Simulation summary

OH on fluorinated rutile TiO2(110) (5.2 terminal F and 5.2 bridging F per nm²), coverage 0.87 per nm², intact by r2SCAN+rVV10 (remark: a self-trapped state could be lower; the gap nearly closes, so it's sensitive to the cell and method; the surface is metastable, as it has a lower form; a bond of the surface opens) -> shortest bond length between an O atom of the adsorbate and an Ti atom of the surface 2.00 Å, largest O-H bond length change upon adsorption -0.003 Å
Si(OEt)4 adsorbed on bare TiN(100), coverage 0.86 per nm², intact by r2SCAN+rVV10 -> shortest bond length between an O atom of the adsorbate and an Ti atom of the surface 2.10 Å, shortest bond length between an Si atom of the adsorbate and an N atom of the surface 1.82 Å, largest Si-O bond length change upon adsorption 0.160 Å, largest C-O bond length change upon adsorption -0.018 Å
OH on clean Ti(0001), coverage 0.84 per nm², intact by r2SCAN+rVV10 (remark: the slab's magnetism is unchecked; the slab's magnetism is probably much exaggerated; at best metastable, as a reacted form is lower in r2SCAN+rVV10) -> shortest bond length between an O atom of the adsorbate and an Ti atom of the surface 2.09 Å, largest O-H bond length change upon adsorption -0.010 Å
COS adsorbed on the clean C54 TiSi2(001) surface, coverage 0.64 per nm², intact by optB88-vdW (remark: partly dissociated, with a bond stretched by over 18%; the thin slab distorts; the surface is metastable, as it has a lower form) -> shortest bond length between an O atom of the adsorbate and an Ti atom of the surface 2.00 Å